Computed values

Task: estimate the r2SCAN-D4//ωB97X-D3(BJ) result for the gas-phase ion-pair formation e⁻ + SiMe(OH)3 → SiMe(OH)2⁺ + OH⁻ + e⁻ (remark: not checked against measurements).
Answer: thermodynamic energy threshold E_thr at 0 K 10.39 eV

Q: What does harmonic transition-state theory on rev-vdW-DF2 give for Al(CH3)2Br_ads → Al(CH3)2_ads + Br_ads on aluminum-terminated Al3Ta(110) (remark: this method missed its lab check on barriers)?
A: The lg(k_fwd/s⁻¹) at 200 °C is 8.2, the lg(k_fwd/s⁻¹) at 300 °C is 8.9, the lg(k_fwd/s⁻¹) at 400 °C is 9.4, the log10 of the reverse rate coefficient in s⁻¹ per surface site at 300 °C, for unit coverages of the reacting species is 11.0 and the log10 of the reactive uptake coefficient per gas-surface collision at T = 300 °C is 0.0.

Task: estimate the HSE06 result for O on C's site next to interstitial F in 4H-SiC (P63mc) (4H polytype, charge 0, spin 1/2, on the quasi-cubic site of C, about Cs symmetry).
Answer: sum of C atomic spin populations 0.24 electrons, sum of F atomic spin populations 0.02 electrons, sum of O atomic spin populations 0.01 electrons and sum of Si atomic spin populations 0.73 electrons

Q: What does RPBE//rev-vdW-DF2 give for Co(CH2CHCH2)(CO)3 adsorbed on Si-terminated CoSi2(111) (remark: the same calculation in rev-vdW-DF2 missed its lab check; an adsorbed state has a lower form, perhaps behind a barrier)?
A: The energy of adsorption (negative = exothermic) is 0.29 eV and the E_form using solid Co and CH4, H2O and H2 gases as references is 9.91 eV.

Task: estimate the HSE06 ΔSCF on r2SCAN+rVV10 geometries result for a Si atom (bonded to H and 3 Cl, and to O of the surface) of intact adsorbed SiHCl3 on amorphous InGaZnO4 with 6.9 OH per nm² (coverage 0.86 per nm²) (remark: its lab check passed, but had no case like this; one small patch, and a learned potential made the glass; the surface is metastable, as it has a lower form; at best metastable, as a reacted form is lower; a bond of the surface opens).
Answer: Si 2p3/2 core-electron binding energy (CEBE) from the adsorbate-free substrate's vacuum level on a scale anchored to one measured line 107.43 eV

Q: What does r2SCAN+rVV10 give for one Mg atom on free-standing monolayer 1T-ZrS2 with one S vacancy in the upper face (remark: not checked against measurements)?
A: The through-sheet diffusion barrier from above, starting at the landing site is 2.26 eV and the out-of-plane diffusion barrier across the sheet from the bottom side, from the landing site is 2.09 eV.

Task: estimate the HSE06 result for interstitial H in the near-interface region of a pseudomorphic Al0.25Ga0.75N/GaN(0001) heterostructure (2.7 Å into the GaN from interface 1, the Ga face, (0001), of GaN against Al0.25Ga0.75N, bonded to 1 Ga + 1 N at charge +1, bonded to 3 Ga at charge -1) (remark: one site in one model; a metastable level; this method missed its lab check).
Answer: (0/-1) charge transition level above the VBM of GaN 2.02 eV, conduction band minimum of GaN minus the (0/-1) charge transition level 1.19 eV, (0/-1) charge transition level above the VBM of Al0.25Ga0.75N 2.26 eV and conduction band minimum of Al0.25Ga0.75N minus the (0/-1) charge transition level 1.46 eV

Task: estimate the r2SCAN+rVV10 result for the etch step *W + *Cl → WCl(g) (the W is an adatom, and takes Cl from the terrace) on (110) surface of tungsten carrying 0.9 Cl per nm² on the terrace (periodic surface cell, 1.13 nm² in area).
Answer: W-Cl separation at the saddle point (bond formed in the reaction) 2.88 Å, W-Cl interatomic distance at the saddle point, shorter of two bonds the reaction breaks 3.59 Å, W-Cl distance at the transition state, a bond that the reaction breaks, longer of two 4.47 Å and lower bound on the magnitude of the transition-state imaginary frequency 122 1/cm

Task: estimate the DD-PBE0 on HSE06 geometries result for a chromium-on-gallium substitution in gallium nitride (GaN) (charge +1, spin 1, about C3v symmetry, nucleus: Ga with 4 N at 1.93 to 1.99 Å, 3.2 Å from the atom with the most spin, mean of 6 alike) (remark: the isotropic part lacks core polarization).
Answer: Fermi contact term for ⁶⁹Ga 26.1 MHz and b(⁶⁹Ga) (axial hf term, A∥ = a + 2b) 1.71 MHz

Task: estimate the ωB97M-V//r2SCAN+rVV10 result for the reaction Zn* + 2 Cl* + NMe3(g) → Zn vacancy + ZnCl2(NMe3)(g) at a top Zn atom (originally bonded to 4 Cl) on δ-ZnCl2(100) (1.82 nm² cell) (remark: not checked against measurements).
Answer: energy change of the overall reaction per etched atom 1.40 eV

Task: estimate the RPBE//rev-vdW-DF2 result for the formation of TiN* and I* from adsorbed TiNI on (100)-oriented TiN with N/Ti surface termination (remark: no saddle was found on the path).
Answer: E_max(proposed path) − E(adsorbed reactant) 1.13 eV

Q: What does CCSD(T)//ωB97X-D3(BJ) give for the reaction NbO2F(g) + e⁻ → NbO2⁺(g) + F(g) + 2e⁻ (remark: not checked against measurements; some of this molecule's thresholds have a large triples correction)?
A: The thermodynamic energy threshold E_thr at 0 K is 13.83 eV.

Q: What does r2SCAN-D4/SMD//B3LYP-D4 give for H2O + Si(OH)2(CH2SiH3)2 → SiH3(CH3) + Si(OH)3(CH2SiH3) (in water) (un-ionized molecules at 1 M in pure water, without explicit solvation) (remark: checked against only a few measurements)?
A: The ΔG at 25 °C is -101.5 kJ/mol.

Task: estimate the ωB97M-V//ωB97X-D3(BJ) result for the gas-phase dissociation Ca(OH)2⁻ → Ca(OH)⁻ + OH (remark: not checked against measurements).
Answer: dissociation energy (T = 0 K) 4.06 eV

Q: What does transition-state theory on r2SCAN+rVV10 give for the reaction AlMe2(OiPr) → C5H12AlO* + H* (by C-H scission; AlMe2(OiPr) = isopropoxodimethylaluminium) on clean (110) surface of molybdenum (10 Pa gas pressure, 1.12 nm² cell) (remark: this method missed its lab check on sticking probabilities; a lower path may exist; other bonds change too; with estimated vibrations)?
A: The E_a(from adsorbed state, 250 °C) in the Arrhenius rate law is 0.23 eV, the log10 of the first-order pre-exponential factor for reaction of the adsorbed species in s⁻¹ at 250 °C is 12.7, the log10 of the surface reaction rate constant relative to the adsorbed state, k in s⁻¹, T = 250 °C is 10.5, the lg(k_rev/s⁻¹), T = 250 °C is 0.7 and the log10 of the reaction probability at 250 °C is 0.0.

Q: What does ωB97M-V/SMD//B3LYP-D4 give for the second intermediate in the aqueous cleavage of the Si-N bond of Si(NH2)3-NHSiH3 (a cluster model of silicon nitride) by F⁻ with NH4⁺ (3 further explicit waters, etchant at 1 mol/L, its parts already together, associative path; at this point: adduct)?
A: The Wiberg bond order (WBO) of the silicon–nitrogen bond to the leaving group is 0.39, the IAO charge on the central Si atom is 1.77 e, the IAO charge on the leaving N is -0.96 e and the Wiberg bond index (WBI) for the new Si-F bond is 0.48.

Task: estimate the LAK on r2SCAN geometries result for a metal with a share of the trapped electrons at an O vacancy holding one H (charge -1; with two electrons trapped on metals) in amorphous Ga-Zn oxide (Ga:Zn = 1:1) (remark: such values missed their lab check; a learned potential made the glass; most sites are probably less stable than at charge +1).
Answer: mean absolute ⁶⁷Zn NQCC (C_Q) across 4 sites where that atom is Zn 30.8 MHz, smallest absolute ⁶⁷Zn quadrupole coupling constant C_Q among 4 sites occupied by Zn 21.0 MHz, maximum magnitude of the ⁶⁷Zn quadrupolar coupling constant C_Q over 4 sites where that atom is Zn 46.7 MHz, 1σ dispersion in the magnitude of C_Q (e²qQ/h) for ⁶⁷Zn over 4 zinc sites 12.2 MHz, ⁷¹Ga QCC magnitude (C_Q), avg. of 8 sites where the metal is Ga 24.6 MHz and min abs(C_Q) of ⁷¹Ga for 8 sites with Ga as that atom 16.6 MHz

Task: estimate the harmonic transition-state theory on RPBE//rev-vdW-DF2 result for the H2O(a) + Cl(a) → HCl(a) + OH(a) step at the silicon-terminated (011) plane of the MnP-type phase of RhSi (indexed with b < a < c) (remark: a lower minimum lies just before the saddle).
Answer: log10 of the forward rate constant in s⁻¹ at 200 °C, per site at unit coverages 7.3, log10 of the forward rate constant in s⁻¹ at 300 °C, per site at unit coverages 8.1 and log10 of the forward rate constant in s⁻¹ at 400 °C, per site at unit coverages 8.7

Q: What does r2SCAN on HSE06 geometries give for the carbon interstitial in gallium arsenide (GaAs) (charge +1, spin 1/2, about C2v symmetry, nucleus: Ga with 4 As at 2.43 to 2.46 Å, 3.47 Å from the atom with the most spin, mean of 4 alike)?
A: The spin density integrated over the atom's Voronoi cell is 0.030 electrons.

Q: What does r2SCAN give for a vacancy on the silicon sublattice in sinoite (N2OSi2) (M_tot = 0 μ_B at q = -2, M_tot = 1 μ_B at q = -3, metastable state at q = -2) (remark: a lower electronic state was found; one vibration describes it poorly; such barriers missed their lab check, and real ones can be far lower)?
A: The classical electron capture barrier at charge -2 from the configuration coordinate diagram is 0.06 eV.

Task: estimate the RPBE//r2SCAN+rVV10 result for the etch reaction 1/2 Ga2O3(s) + 3 CH3COOH(g) → Ga(CH3COO)3(g) + 1.5 H2O(g) of Ga2O3 (bulk) (C2/m) (remark: only r2SCAN+rVV10 has a lab check's verdict).
Answer: energy change of the overall reaction per etched atom -0.16 eV

Task: estimate the r2SCAN result for an In atom (bonded to 5 O; 3.52 Å from the defect) at an O vacancy (charge 0; the missing O was bonded to 3 In; nearest metals In at 1.7 Å, In at 1.9 Å, In at 2.6 Å, Ga at 3.4 Å and Ga at 3.5 Å) in amorphous indium gallium oxide with an atomic In:Ga ratio of 1:1 (remark: such values missed their lab check, which had only other elements; a learned potential made the glass).
Answer: ¹¹⁵In quadrupolar coupling constant C_Q 343 MHz and η_Q 0.63

Q: What does harmonic transition-state theory on RPBE//rev-vdW-DF2 give for SiH3OH* dissociation into SiH3* and OH* on Ru(0001) (remark: it probably has a faster way to split; only an estimate, as no saddle converged; a reactant or product has no intact minimum)?
A: The log10 of the reverse rate coefficient in s⁻¹ per surface site at 300 °C, for unit coverages of the reacting species is 7.1.

Task: estimate the r2SCAN result for polar orthorhombic (Pca21) Hf0.5Zr0.5O2 with Ti on 6.25% of the cation sites (stress-free, one quasi-random Hf15Zr15Ti2O64 cell, lowest unconstrained path found for polarization reversal in 32 formula units) (remark: not checked against measurements).
Answer: ΔE_sw (switching barrier) 48.6 meV per formula unit

Q: What does HSE06 (relaxed in HSE06) give for fluorine substituting for oxygen in amorphous indium gallium zinc oxide (In:Ga:Zn = 5:1:3) (mean across sites) (remark: a learned potential made the glass; not checked against measurements; some sites trap no further electrons; some of its traps are shallow in r2SCAN, and may ionise in a larger cell)?
A: The trap depth E_c − E_t (+/-) is -0.95 eV.

Q: What does r2SCAN + dilute-defect thermodynamics give for Al2Ca (Fd-3m) (0.2 at.% excess Ca) (remark: this method missed its lab check on diffusion in compounds)?
A: The apparent activation energy for diffusion by the Al vacancy mechanism at 300 °C, including vacancy formation and migration is 1.54 eV, the apparent activation energy for diffusion by the Ca vacancy mechanism at 300 °C, including vacancy formation and migration is 3.48 eV, the effective activation energy for diffusion via the Al antisite-vacancy pair at 300 °C (formation + migration) is 7.19 eV, the effective activation energy for diffusion via the Ca antisite-vacancy pair at 300 °C (formation + migration) is 1.50 eV, the Q_2V,eff at 300 °C (E_f,2V + E_m,2V) is 4.06 eV and the Q_eff (300 °C, Al interstitial, formation + migration) is 3.85 eV.

Q: What does r2SCAN-D4//ωB97X-D3(BJ) give for gaseous PhNO2 (name: nitrobenzene) (remark: not checked against measurements)?
A: The VEA is 0.76 eV and the anion vertical electron detachment energy (VEDE) is 1.38 eV.

Task: estimate the r2SCAN+rVV10 result for a Mo atom (in Cl3Mo; bonded to 3 Cl, and to 7 Al of the surface) of the adsorbed product of the step MoCl4* → MoCl3* + Cl* (earlier: MoCl5 dissociates at its bond to Cl) on pristine aluminum (111) substrate (coverage = 0.91/nm2) (remark: the product may have lower forms).
Answer: minimum Mo–Cl bond length 2.63 Å, largest bonded Mo–Cl distance 2.70 Å, shortest Mo(adsorbate)–Al(surface) bond length 2.60 Å, max. Mo-Al bond length (adsorbate-substrate) 2.82 Å and height along the surface normal, measured from the adsorbate-free slab's topmost heavy atom 1.3 Å

Q: What does LAK on r2SCAN geometries give for an O atom (bonded to 1 In and 2 Ga; to 2 In and 2 Ga without the defect; 2.98 Å from the defect) at interstitial H (charge -1; as a hydroxyl; nearest metals In at 2.7 Å, In at 2.7 Å, In at 2.7 Å, Ga at 2.8 Å and In at 3.2 Å) in amorphous indium gallium oxide with an atomic In:Ga ratio of 3:1 (remark: such values missed their lab check; a learned potential made the glass; metals trap two of the electrons, and in HSE06 such forms are almost never as stable as charge +1; includes a lasting rearrangement of the glass)?
A: The oxygen-17 quadrupolar coupling C_Q is 3.65 MHz.

Q: What does DD-RSH-CAM give for the oxygen interstitial in indium phosphide (InP)?
A: The shortest O–P bond length, q = 0 is 1.57 Å.

Task: estimate the r2SCAN-D4//ωB97X-D3(BJ) result for the gas-phase dissociative ionization e⁻ + AlMe2(NCO) → AlMe2⁺ + NCO + 2 e⁻ (remark: not checked against measurements).
Answer: thermodynamic energy threshold E_thr at 0 K 11.54 eV

Task: estimate the PBE0-D3(BJ)//ωB97X-D3(BJ) result for the gas-phase ion-pair formation e⁻ + RhCp(NMe3) → RhCp⁻ + NMe3⁺ + e⁻ (remark: not checked against measurements).
Answer: thermodynamic energy threshold E_thr at 0 K 8.06 eV